* MeOH adsorbed on Mo(110), with half a layer of O in threefold hollows (2×1), coverage 0.89 × 10¹⁴ cm⁻², molecular state: rev-vdW-DF2 closest bonding distance of adsorbate O to surface Mo 2.42 angstrom
* CH3OH* dissociation to CH3O* + H* on Ni-terminated δ-Ni2Si(100) (cell axes ordered b < a < c): rev-vdW-DF2 (remark: this method missed its lab check) activation barrier relative to the adsorbed reactant 0.91 eV, transition-state energy referenced to the vapor-phase reactant 0.08 eV
* Ru(0001)-p(2×2)-O (θ = 1/4, hcp sites), surface O atom (bonded to 3 Ru, and to Ru of the adsorbate; 0.1 Å above the adsorbate-free surface's top heavy atom) beside the adsorbed product of the step Ru(EtCp)2 → Ru(EtCp)* + EtCp*, surface coverage 0.99 nm⁻²: PBEsol ΔSCF on r²SCAN+rVV10 geometries (remark: its lab check passed, but had no case like this; the product may have lower forms) O 1s core-level binding energy relative to EF (calibrated against one experimental peak) 530.82 eV
* wurtzite GaN alloyed with Mg and Mo at 12.5% and 4.17% of the cation sites, respectively, no applied stress, one SQS realization with cell contents Ga40Mg6Mo2N48: r2SCAN (remark: not checked against measurements) k_t² 2.2 %
* elementary step SiHN(C(CH3)(NCH(CH3)2))(CH(CH3)2)* → SiH* + iPr-AMD* over Cu(111), iPr-amd: N,N'-diisopropylacetamidinate: rev-vdW-DF2 (remark: not checked against measurements) ΔrE for separately adsorbed species 0.34 eV
* gas-phase dissociative electron attachment e⁻ + TMCTS → C4H15O4Si4⁻ (SMILES C[Si]1O[SiH](C)O[SiH](C)O[SiH](C)O1) + H, parent molecule: 2,4,6,8-tetramethylcyclotetrasiloxane: ωB97M-V//ωB97X-D3(BJ) (remark: not checked against measurements) minimum energy thermochemically required for the reaction at 0 K 2.46 eV
* gas-phase reaction Ru(C6H6) + C6H5OH → RuH(OC6H5)(C6H6), second reactant: a molecular model of a phenolic hydroxyl; surface modeled: an oxidised carbon mask, or a resist: transition-state theory with Eckart tunneling on r²SCAN-D4//ωB97X-D3(BJ) (ωB97X-V for some structures) (remark: not checked against measurements; another of the model's groups binds in the highest saddle, which may lie too low; needs a change of spin, so may be far slower; overstated, as the saddle lies below the reactants) log10 of the high-pressure-limit rate constant (cm³ molecule⁻¹ s⁻¹) for the singlet pathway at 100 °C -9.6, log10 of the high-pressure-limit rate constant (cm³ molecule⁻¹ s⁻¹) for the singlet pathway at 200 °C -9.5, log10 of the high-pressure-limit rate constant (cm³ molecule⁻¹ s⁻¹) for the singlet pathway at 300 °C -9.5, log10 of the high-pressure-limit rate constant (cm³ molecule⁻¹ s⁻¹) for the singlet pathway at 400 °C -9.6
* amorphous InGaZnO4, Ga atom (bonded to 4 O; 3.30 Å from the defect) at interstitial H (charge -1; as a hydroxyl; nearest metals Zn at 2.6 Å, Zn at 2.7 Å, In at 2.7 Å, Ga at 3.1 Å and Ga at 3.3 Å): LAK on r²SCAN geometries (remark: such values missed their lab check; a learned potential made the glass; metals trap two of the electrons, and in HSE06 such forms are almost never as stable as charge +1; includes a lasting rearrangement of the glass; the sign means little, as η is near 1) C_Q (e²qQ/h) of ⁷¹Ga 15.1 MHz
* the reaction Co(CO)3(NO)(g) + Al(CH3)3(g) → CoAl(s) + HCN(g) + 4 CO(g) + 5/2 H2(g) + CH3(g): RPBE//rev-vdW-DF2 (remark: this method missed its lab check, putting depositions too far uphill) reaction energy (electronic) 4.50 eV, ΔG_rxn (200 °C, each gas at 1 bar) -0.15 eV, ΔG_rxn (300 °C, each gas at 1 bar) -0.96 eV, ΔG_rxn (400 °C, each gas at 1 bar) -1.77 eV
* polar orthorhombic ZrO2 (space group 29) with cation-site Ca at 3.12% and compensating O vacancies on 1.56% of the O sublattice, (111) epitaxial film, biaxial strain of -2%, alloy modelled by one Zr31CaO63 SQS, spatially uniform switching where the spacer layers turn polar and the polar layers turn into spacers: r²SCAN+rVV10 average volume per cation in the transition-state structure 33.69 Å^3, computed energy band gap (at the transition state) 4.05 eV
* oxidation of the Si–H bond in the SiGe cluster model SiH(GeH3)F–H by H2O2 in aqueous solution, 1 M etchant, +3 explicit H2O, multi-step oxidation: ωB97M-V/SMD//B3LYP-D4 (remark: this method missed its lab check) free energy of activation ΔG_act (25 °C, max. rise from reactants or any prior minimum) 104.2 kJ/mol, log10 of the per-bond transition state theory rate in s⁻¹ at 25 °C in 1 M etchant -5.5, decimal logarithm of the second-order Eyring rate coefficient per bond in dm³ mol⁻¹ s⁻¹ at 25 °C and infinite dilution -5.5
* amorphous multicomponent oxide with In, Ga and Zn cations in a mole ratio of 1:1:4, O atom (bonded to 1 In, 1 Ga and 2 Zn; 2.87 Å from the defect) at interstitial H (charge +1; as a hydroxyl; nearest metals Ga at 2.5 Å, Zn at 2.5 Å, Zn at 2.6 Å, Zn at 2.7 Å and In at 2.8 Å): r2SCAN (remark: such values missed their lab check; a learned potential made the glass) C_Q (e²qQ/h) of ¹⁷O 2.05 MHz, quadrupole asymmetry parameter η 0.61